Simulation summary

With r²SCAN+D4, we obtain for the rubidium magnesium bismuth arsenide Rb4Mg4Bi3As in I4mm (remark: doubtful: it includes the strain energy of another functional's geometry) an enthalpy of mixing ΔH_mix from the P4/nmm end members RbMgAs and RbMgBi of 11.93 meV atom⁻¹.